crystal; case; theory; remark; result
bare rutile TiO2(110); "F atom (in F4Mo; bonded to Mo; F-Mo 1.85 Å; one of 2 alike) of reacted MoF6 (split into F4MoO (with O from the slab, on O and Ti) and 2 × F (on Ti)), coverage 0.87 per nm²"; HSE06 ΔSCF on r2SCAN+rVV10 geometries; "not checked against measurements; other products may be lower"; core-level F 1s binding-energy shift (relative to F bonded to Mo in gaseous MoF6) -3.10 eV
fluorinated m-HfO2(-111) at a coverage of 18.3 F atoms nm⁻²; "F atom (bonded to Mo; F-Mo 1.81 Å) of intact adsorbed MoF6, adsorbate coverage of 0.76 per nm²"; r2SCAN ΔSCF on r2SCAN+rVV10 geometries; "not checked against measurements; the surface is metastable, as it has a lower form; a bond of the surface opens; less sure, as electrons probably drifted into a level that the hole pulls down"; "core-level F 1s binding-energy shift (relative to F bonded to Mo in gaseous MoF6) 0.44 eV; final-state (screening) part of the F 1s shift (relative to F bonded to Mo in gaseous MoF6) -1.11 eV"
bare In0.5Ga0.5As(110) surface; "F atom (in F3S, which has no bond to the surface; bonded to S; F-S 1.58 Å) of reacted SF6 (split into F3S (with no bond to the surface), F (on In), F (on As) and F (on Ga)), adsorbate coverage of 0.69 per nm²"; PBEsol ΔSCF on r2SCAN+rVV10 geometries; "not checked against measurements; the alloy is an ordered stand-in; other products may be lower; less sure, as electrons probably drifted into a level that the hole pulls down"; core-level F 1s binding-energy shift (relative to F bonded to S in gaseous SF6) -2.21 eV
W(110) with one threefold-site O atom per two top-layer W atoms (2×1 periodicity); "F atom (in F5Mo; bonded to Mo; F-Mo 1.85 Å; one of 2 alike) of reacted MoF6 (split into F5Mo (on O and W) and F (on W)), adsorbate coverage of 0.88 per nm²"; r2SCAN ΔSCF on r2SCAN+rVV10 geometries; "not checked against measurements; other products may be lower"; "core-level F 1s binding-energy shift (relative to F bonded to Mo in gaseous MoF6, after adding the adsorbate-free surface's work function) -4.38 eV; initial-state part of the F 1s shift (relative to F bonded to Mo in gaseous MoF6, after adding the adsorbate-free surface's work function) -1.45 eV; final-state (screening) part of the F 1s shift (relative to F bonded to Mo in gaseous MoF6, after adding the adsorbate-free surface's work function) -2.93 eV"